Calculated properties

When an O atom (bonded to 1 H at 1.02 Å, 1 Si at 1.67 Å and 1 In at 2.20 Å; bonded to the added H; 1.7 Å into the amorphous SiO2 from the interface) at an O vacancy with added H (charge +1; 1.3 Å into the amorphous SiO2 from the interface) in a stack of amorphous SiO2 on amorphous InGaZnO4 is calculated with DFT-HSE06 (remark: one small model of the interface; includes a wider rearrangement of the stack; atoms move off their sites; the passivant doesn't stay bonded at the defect; a lower structure may be missing), the intrinsic-atomic-orbital (IAO) charge of O (ground state) is -0.81 e. When adsorbed HI on tetragonal MoSi2(112) (Si termination, 5.6 I/nm² preadsorbed) (1.24 nm² cell) is calculated with rev-vdW-DF2 (remark: this method missed its lab check on clean surfaces; the surface itself rearranges; an adsorbed state may be short-lived; the search may have missed a lower arrangement of the layer), the change in adsorption energy from the clean surface (positive if weaker) is 0.10 eV. When the step N2H4* + Cl* → NH2NH* + HCl* on Mo(321) with a preadsorbed Cl coverage of 7.2 nm⁻² (1.11 nm² cell) is calculated with rev-vdW-DF2 (remark: not checked against measurements), the reaction energy (each species adsorbed separately) is 1.50 eV. We ran HSE06 on r²SCAN geometries on a Zn atom (bonded to 4 O; 2.89 Å from the defect) at interstitial H (charge +1; as a hydroxyl; nearest metals Zn at 2.5 Å, In at 2.6 Å, Zn at 2.7 Å, Ga at 2.9 Å and Zn at 2.9 Å) in amorphous 2:1:1 indium-gallium-zinc oxide (remark: such values missed their lab check; a learned potential made the glass; includes a lasting rearrangement of the glass) and found that its quadrupole coupling C_Q of ⁶⁷Zn is 24.3 MHz. When a Na atom occupying a Si lattice site in orthorhombic silicon carbodiimide nitride (Si2CN4) in Aea2 is calculated with DD-RSH-CAM, the distance from the Na atom to its nearest neighbour, N (charge +3) is 2.45 Å, the displacement of the Na atom from the lattice site (charge +3) is 3.18 Å, the distance from the Na atom to its nearest neighbour, N (charge 0) is 2.36 Å, the displacement of the Na atom from the lattice site (charge 0) is 1.86 Å, the distance from the Na atom to its nearest neighbour, N (charge -1) is 2.27 Å and the displacement of the Na atom from the lattice site (charge -1) is 0.94 Å. We ran HSE06-D3(BJ)//r²SCAN+rVV10 on the reaction H(g) + CH3* → CH4(g) (abstraction by a radical) at a surface C atom at a step's edge on stepped (0001) surface of 4H-SiC (bilayer step height), all other surface sites capped by H (a neighbouring C bears H, 2.62 nm² cell) (remark: r2SCAN+rVV10 missed its lab check on barriers) and found that its activation barrier (from the adsorbed state) is 1.03 eV, its transition-state energy (relative to the separated reactants) is 1.03 eV, its reverse barrier (from the adsorbed products) is 2.43 eV and its overall barrier (largest rise from any state to a later one, desorption included) is 1.03 eV. When diffusion of the pair of substitutional W and a vacancy on Al sites along the Σ3 (111)[1-10] symmetric tilt grain boundary in CsCl-type IrAl is calculated with DFT-r2SCAN (remark: not checked against measurements), the segregation energy from the same defect in bulk IrAl (negative if bound) is -0.81 eV. When the reaction Al-O + HCl → Al-Cl + H-O of one molecule with one Al-O bond in amorphous Al2SiO5 (at one 1.91 Å bond picked as typical, with the attacked Al bonded to 6 O, and the leaving O to 3 Al at angles of 95° and 164° to the bond) is calculated with r²SCAN+rVV10 (remark: this method missed its lab check on reaction energies; a learned potential made the glass; other bonds change too; the search is unsure in glasses with a metal; the molecule falls apart with no barrier), the reaction energy (from the free gas and the empty glass, negative if favourable) is 0.88 eV. When a vacancy of Sb in zinc-blende GaSb in F-43m (charge +1, atom: Sb with 4 Ga at 2.61 to 2.69 Å, 4.4 Å from the defect) is calculated with HSE06 ΔSCF on r²SCAN geometries (remark: such values missed their lab check, which had only other elements; one k-point can split like atoms by about 0.3 eV), the core-level Sb 3d binding-energy shift (relative to the perfect crystal) is 0.29 eV. When a single Ti adatom at a close-packed step of fcc Co(100) is calculated with transition-state theory on r²SCAN+rVV10 with RPBE's prefactor (remark: this method missed its lab check on barriers), the rate per path of descending the step by a hop (25 °C) is 1.7 s⁻¹, the rate per path of descending the step by a hop (100 °C) is 480 s⁻¹, the rate per path of descending the step by a hop (250 °C) is 300000 s⁻¹ and the rate per path of descending the step by a hop (400 °C) is 1.1e+07 s⁻¹. We ran r²SCAN+rVV10 on P42/nmc tetragonal ZrO2 containing 12.5% lanthanum and 6.25% molybdenum on the metal sites (stress-free, one quasi-random Zr26La4Mo2O64 cell) (remark: this method missed its lab check; the tetragonal cell is distorted, and is tetragonal only on average) and found that its energy relative to the polar Pca21 phase is -35.4 meV per formula unit. When interstitial Li at the As core of the 30° Shockley partial in GaAs in F-43m (Burgers vector 1/6⟨112⟩, line along ⟨110⟩, glide plane (111), core structure: glide set, with its core atoms paired along the line, one defect per 16.0 Å of line) is calculated with HSE06 on r²SCAN geometries (remark: not checked against measurements; includes the potential of a charged line, which depends on the cell), the transition level above the bulk valence band (+1/-1, at the core) is 0.43 eV. When an ordered monolayer of the phosphonic acid C10H6F17O3P (R-PO(OH)2 → RPO3H* + H*, R = 1H,1H,2H,2H-perfluorodecyl, H* on a surface anion) on bare rutile SnO2(110) (2.33 molecules per nm², 1 per cell) is calculated with r²SCAN+rVV10 on rev-vdW-DF2 geometries (remark: not checked against measurements; sensitive to the slab's thickness; protons moved, so the layer isn't quite the equation's product), the reaction energy per molecule (from the uncoated surface and the gas, negative if favourable) is -5.05 eV. When the band of the C-C stretch of CH bonded to two C and Ru (mixed with the bend of CH bonded to two C and Ru; the highest in wavenumber of 4 such; 2 modes per cell) at the reacting site after the step aniline → NHPh* + H* (aniline dissociates at a bond to H) on pristine Ru(0001) (1.0 nm² cell) is calculated with r²SCAN+rVV10 (remark: not checked against measurements; the product may have lower forms), the infrared intensity (per cell, field normal to the surface) is 1.5 km/mol. We ran ωB97M-V//ωB97X-D3(BJ) on the gas-phase dissociative electron attachment e⁻ + Co(MeCp)(C4H6) → Co(C4H6) + MeCp⁻ (ligand: butadiene) (remark: not checked against measurements; the double hybrid and the other functionals disagree; a ground state's spin is unsure) and found that its thermochemical threshold energy at 0 K is 2.24 eV. When a 4-atom Nb cluster on bare Ge(100), with buckled dimers (p(2×2)) (lowest form found, unreacted with the surface) is calculated with HSE06+D3(BJ)//r²SCAN+rVV10 (remark: the same calculation in r2SCAN+rVV10 missed its lab check; an atom lies within the surface; the flat form isn't level), the binding energy per atom against free atoms (positive if bound) is 6.10 eV. We ran ωB97X-D3(BJ) on the transition state of the gas-phase abstraction Ti(N(CH3)2)2Cl2 + OH → Ti(CH3NCH2)(N(CH3)2)Cl2 + H2O (doublet path) and found that its C-H distance (breaking bond) is 1.41 Å, its C-H Mayer bond order (breaking bond) is 0.52, its O-H distance (forming bond) is 1.23 Å and its O-H Mayer bond order (forming bond) is 0.41. When gaseous CoH2 (name: cobalt dihydride) is calculated with binary-encounter-Bethe (BEB) theory on G0W0 levels//ωB97X-D3(BJ) (remark: not checked against measurements), the total electron-impact ionization cross section at 100 eV is 4.69 Å², the total electron-impact ionization cross section at 200 eV is 3.98 Å², the total electron-impact ionization cross section at 500 eV is 2.59 Å² and the total electron-impact ionization cross section at 1000 eV is 1.67 Å². We ran r²SCAN + one-dimensional multiphonon theory with HSE06 coupling on a B atom occupying a Ga lattice site neighboring a Li atom occupying a Ga lattice site in gallium nitride (GaN) (net spin 1 μB at charge +1 and 0 μB at charge 0, in a metastable form at charge +1) (remark: the same atoms are lower as another defect; the spin is unsure; one charge would lose its carrier to a band; such values missed their lab check badly, and real capture can be far faster) and found that its direct multiphonon capture cross-section at 300 K (hole capture at charge 0) is 5.4e-18 cm². We ran r²SCAN on r²SCAN+rVV10 geometries on a C atom (in C6H18N3O3Zr; bonded to 3 H and N; one of 5 alike) of the adsorbed product of the step O-Zr(NMe2)3* + O3 → O-Zr(NMe2)2(NMeCH2-OOOH)* (earlier: Zr(NMe2)4 binds at O-H and loses NMe2 as HNMe2) on α-cristobalite SiO2(101) with 4.9 single silanols per nm² (coverage 0.61 per nm²) (remark: the product may have lower forms) and found that its Bader charge of C (ground state) is 0.33 e, its Bader charge of C (with the core hole, counting its charge) is -0.78 e, its adsorbate's gain of Bader electrons with the core hole (which overstates the charge transfer) is 0.10 and its range of the initial-state C 1s shifts over the like atoms (highest less lowest) is 0.14 eV. When substitutional As neighboring interstitial C in diamond (carbon) (in its lowest form at each charge) is calculated with DFT-r2SCAN, the relaxation volume (charge 0) is 21.3 Å³, the slope of the formation energy with tensile biaxial strain in the (001) plane (charge 0, minimum over orientations) is -1279 meV/%, the slope of the formation energy with tensile biaxial strain in the (001) plane (charge 0, maximum over orientations) is -645 meV/%, the slope of the formation energy with tensile strain under uniaxial stress along [110] (charge 0, minimum over orientations) is -695 meV/% and the slope of the formation energy with tensile strain under uniaxial stress along [110] (charge 0, maximum over orientations) is -262 meV/%. When the reaction O-H* + SiMeCl3 → O-SiMeCl2* + HCl (first ligand exchange) on hydroxylated monoclinic HfO2(-111), with 2.3 terminal OH and 2.3 bridging OH per nm² (1.31 nm² cell) is calculated with transition-state theory on r²SCAN+rVV10 (remark: this method missed its lab check on barriers; a lower path may exist), the log10 of the rate of crossing the barrier in s⁻¹ (from the gas at 1 Torr, per free site, 300 °C) is 1.9, the log10 of the rate of crossing the barrier in s⁻¹ (from the gas at 1 Torr, per free site, 400 °C) is 1.7, the log10 of the rate constant of crossing the barrier in s⁻¹ (from the start of the path, 100 °C) is 4.1, the log10 of the rate constant of crossing the barrier in s⁻¹ (from the start of the path, 200 °C) is 5.8, the log10 of the rate constant of crossing the barrier in s⁻¹ (from the start of the path, 300 °C) is 7.0 and the log10 of the rate constant of crossing the barrier in s⁻¹ (from the start of the path, 400 °C) is 7.8. We ran optB88-vdW//rev-vdW-DF2 on the surface reaction AlI3(a) → AlI2(a) + I(a) on the Al termination of Al3Ti(110) in the presence of 17.1 preadsorbed Al atoms per nm² (1.4 nm² cell) (remark: the same calculation in rev-vdW-DF2 missed its lab check on clean surfaces' barriers) and found that its energy of the transition state relative to the gas-phase reactant is -1.57 eV and its energy of the transition state less that on the clean surface, both relative to the gas is 0.80 eV. When a C atom (bonded to 3 H and N; one of 4 alike) of intact adsorbed Hf(NEtMe)4 on adsorbate-free Si(100) with buckled Si-Si dimers in a p(2×2) arrangement (coverage 0.42 per nm²) is calculated with PBEsol ΔSCF on r²SCAN+rVV10 geometries (remark: its lab check passed, but had no case like this), the core-level C 1s binding energy (from the vacuum level of the adsorbate-free surface, calibrated to one measured line) is 290.84 eV. We ran r²SCAN+rVV10 on the band of the Al-N stretch of NH2 bonded to Al (mixed with the motion of the slab's own bonds; rock of NH2 bonded to Al; 5 modes per cell) at the reacting site after the step N-H* + HfCl4 → N-HfCl3* + HCl on (10-10) surface of AlN with one NH2 group bonded to each outermost aluminum and one hydrogen atom to each outermost nitrogen (0.9 nm² cell) (remark: noisy force constants; the product may have lower forms) and found that its harmonic wavenumber (intensity-weighted mean) is 749 cm-1 and its harmonic wavenumber with D in place of H is 695 cm-1. When an In atom (bonded to 6 O; 3.85 Å from the defect) at an O vacancy with one H 3.3 Å away (charge -1; as H on metal; the missing O was bonded to 3 In; the metals nearest to the vacant site are In at 1.4 Å, In at 1.9 Å, In at 2.3 Å, In at 3.1 Å and In at 3.8 Å) in In2O3 with an amorphous structure is calculated with LAK on r²SCAN geometries (remark: such values missed their lab check, which had only other elements; a learned potential made the glass; metals trap two of the electrons, and in HSE06 such forms are almost never as stable as charge +1), the quadrupole coupling C_Q of ¹¹⁵In is -287 MHz. We ran B3LYP-D4/C-PCM with 12 explicit outer waters on aqueous [In(C3H7NO2)(OH)(H2O)4]²⁺ (octahedral, singlet, ligand bound by 1 carboxyl O, protonated at amine N; ligand, in any protonation state: L-alaninate) (remark: a structure keeps a stray imaginary mode) and found that its mean bond length from In to the ligand's carboxyl O is 2.188 Å, its mean bond length from In to hydroxide is 2.107 Å, its mean bond length from In to water is 2.223 Å, its number of hydrogen bonds donated to the outer waters is 9 and its number of hydrogen bonds accepted from the outer waters is 2. We ran r²SCAN+rVV10 on F-covered Au(111) at a coverage of 10.3 F atoms/nm², starting from the clean surface (0.87 nm² cell) (remark: a rebuilt layer, which a real surface needn't reach; from a provisional projection) and found that its mean ICOHP of the intact back bonds to Au before the modification (lifted surface Au bonded to 2 F of the added atoms) is -0.74 eV and its mean ICOHP of the intact back bonds to Au after the modification (lifted surface Au bonded to 2 F of the added atoms) is -0.43 eV. When an ordered monolayer of the thiol C6H6S (R-SH → RS* + H*, R = phenyl, H* on a surface anion) on uncoated wurtzite-phase ZnO (10-10) (2.39 molecules per nm², 2 per cell) is calculated with r²SCAN+rVV10 on rev-vdW-DF2 geometries (remark: not checked against measurements), the reaction energy per molecule (from the uncoated surface and the gas, negative if favourable) is -2.57 eV. When O at an interstitial site in a-Ga2O3 (at a site where it rests at charge 0 as a peroxide ion, with O bonded to Ga at 1.97 Å, Ga at 1.98 Å, and O bonded to Ga at 1.94 Å, Ga at 1.95 Å) is calculated with DFT-HSE06 (remark: a learned potential made the glass; not checked against measurements, and a related check on crystals missed; a single hole may be bound too weakly; one site in one model; includes a lasting rearrangement of the glass), the effective correlation energy U is -0.76 eV. When an unsupported nanowire of diameter 2.33 nm with its axis along [100], made of cubic nickel monoaluminide (NiAl) in Pm-3m (104 atoms per repeat, as Al52Ni52) is calculated with DFT-r2SCAN, the share of the bulk's bonds lost in the ideal cut (bonds of up to 2.97 Å) is 11 % and the share of undercoordinated atoms in the ideal cut is 38 %. We ran ωB97M-V//ωB97X-D3(BJ) on gas-phase DEA of PCl2(hmds) with loss of a neutral bis(trimethylsilyl)aminyl radical to give PCl2⁻ (hmds: bis(trimethylsilyl)amido) (remark: not checked against measurements) and found that its thermochemical threshold energy at 0 K is 2.09 eV.